| compound | space group | system | theory | remark | E$_{f}$ [eV atom⁻¹] |
|---|---|---|---|---|---|
| ZrZnCu | P$\bar{6}$m2, No. 187 | - | PBEsol | - | -0.25 |
| InAl2P2As | Cm | - | LDA | doubtful: it includes the strain energy of another functional's geometry | -0.44 |
| cadmium metaborate | Cccm, No. 66 | - | r2SCAN+D3(BJ) | - | -2.15 |
| In$_{4}$PSb$_{3}$ | P3m1, No. 156 | - | r2SCAN | - | -0.22 |
| La$_{3}$ScS$_{4}$ | Pm$\bar{3}$m, No. 221 | - | r2SCAN | - | -2.26 |
| Li$_{2}$RbPS$_{4}$ | I$\bar{4}$2m, No. 121 | - | r2SCAN | - | -1.13 |
| BePbPAs | I2$_{1}$2$_{1}$2$_{1}$, No. 24 | - | PBEsol | - | 0.00 |
| Hf4ZnO2S | P-6m2 | - | PBEsol | - | -1.49 |
| lutetium scandate | P2$_{1}$/m, No. 11 | - | r2SCAN | - | -3.76 |
| LaZn2Al2 | P4/mmm | - | LDA | - | -0.44 |
| NbWAsP | Imm2, No. 44 | - | r2SCAN | - | -0.56 |
| V2PdC | R3m | - | r2SCAN | - | -0.50 |
| BaRaSe2 | P4/mmm | 1 + 1 superlattice | r2SCAN | - | -2.31 |
| Mg$_{3}$NbIr$_{4}$ | P4/mmm, No. 123 | - | r2SCAN | - | -0.57 |
| MnAl$_{2}$S$_{2}$Se$_{2}$ | P1, No. 1 | - | r2SCAN | - | -1.14 |
| Sn3S3Se2Te | P3m1 | - | LDA | doubtful: it includes the strain energy of another functional's geometry | -0.34 |